Within r²SCAN, BaSrB4C4 in No. 97 is found to have a r2SCAN electronic dielectric constant of 12.26.

Measurements on TiO2 (rutile, P42/mnm) find an electronic permittivity of 7.37 (weighted mean over directions). baddeleyite-type titanium(IV) oxide in No. 14 was studied in r²SCAN, where its r2SCAN electronic dielectric constant equals 6.89.

When NaI (NaCl structure, Fm-3m) is measured, the electronic permittivity is 2.91 (square of refractive index). sodium iodide (NaI) in No. 194 was studied in r²SCAN, where its r2SCAN electronic dielectric constant equals 2.66.

Within r²SCAN, the strontium thorium phosphide SrThP2 in No. 166 is found to have a r2SCAN electronic dielectric constant of 10.67.

the sodium zinc titanium sulfide Na2ZnTiS4 in No. 82 was studied in r²SCAN, where its r2SCAN electronic dielectric constant equals 4.64.

Within r²SCAN, the potassium calcium chloride K6CaCl8 in No. 225 is found to have a r2SCAN electronic dielectric constant of 2.20.

Within r²SCAN, the cesium mercury tin telluride Cs2HgSnTe4 in No. 121 is found to have a r2SCAN electronic dielectric constant of 6.48.

chalcopyrite magnesium silicon arsenide in No. 122 was studied in r²SCAN, where its r2SCAN electronic dielectric constant equals 8.66.

RbLi2I2Br in No. 31 was studied in r²SCAN, where its r2SCAN electronic dielectric constant equals 2.76.

As measured, AgGaSe2 (I-42d) has an electronic permittivity of 6.8 (298 K). Within r²SCAN, chalcopyrite silver gallium diselenide is found to have a r2SCAN electronic dielectric constant of 7.75.

Cs2ZnSF2 in No. 62 was studied in r²SCAN, where its r2SCAN electronic dielectric constant equals 2.92.

the calcium cadmium oxide Ca3CdO4 in No. 221 was studied in r²SCAN, where its r2SCAN electronic dielectric constant equals 4.06.